Simulation summary

With HSE12, we obtain for a sheet of ScBr3 [R-3] (2 layers) an electron affinity χ of 3.53 eV.

With PBEsol, we obtain for Pd incorporated on the Ru sublattice (Pd(Ru)) in Ta3Ru [No. 223] (sublattice concentration 1/8) a substitution energy E_sub of 0.18 eV.

Calculations on NbPd4 (100) [No. 87] (6.2 Å thick) with LDA yield a work function of 4.87 eV.

Calculations on LaScAl2 (110) [No. 123] (5.0 Å thick) with r2SCAN yield a N(E) within ~0.2 eV of E_F of 0.768 states/eV per atom.

Calculations on HfZr3Ir4Sb4 [No. 111] with r2SCAN yield a second-order elastic constant C33 of 243.4 GPa, a second-order elastic constant C44 of 63.60 GPa, an E_mix (ref. HfIrSb and ZrIrSb, both P-42m) of -15.05 meV/atom, a Poisson's ratio from the Hill-averaged bulk and shear moduli of 0.305, an aggregate compressional wave velocity V_P of 4.690 km s⁻¹ and a S-wave velocity of the polycrystalline material of 2.483 km s⁻¹.

With r2SCAN, we obtain for Sc3AsSe2 (010) [No. 12] (5.7 Å thick) a nearest-neighbor distance averaged over all atoms of 2.672 Å, a height difference between the highest and lowest nuclei in the film of 4.130 Å and a shortest nearest-neighbor distance of 2.594 Å.

With PBEsol, we obtain for CsRbH2Cl4 (100) [No. 97] (10.7 Å thick) an electron affinity χ of 1.69 eV.

With SevenNet-l3i5 (machine-learned potential), we obtain for Mo5Cr4 [No. 139] a second-order elastic constant C44 of 65.16 GPa and a Poisson's ratio from the Hill-averaged bulk and shear moduli of 0.383.

With PBEsol, we obtain for Sr6SiGeO2 [No. 31] (remark: doubtful: the gap is so narrow that the bands may be inverted) an electron effective mass of 0.12 m0.

Calculations on Zn incorporated on the Al sublattice (Zn(Al)) (13-fold site) in IrAl2 [No. 157] (sublattice concentration 1/36) with PET-OMat-S (machine-learned potential) yield a substitution energy E_sub of 0.76 eV.

With r2SCAN, we obtain for Ti2MnPd9 [No. 123] a N(E) within ~0.4 eV of E_F of 0.521 states/eV per atom, a spin polarization near the Fermi level of 5.53 % and a maximum spin magnetic moment on a single atom of 4.141 μB.

Calculations on HgZnO2 (11-20) [No. 166] (6.4 Å thick) with r2SCAN yield an E_vac − E_VBM of 5.93 eV.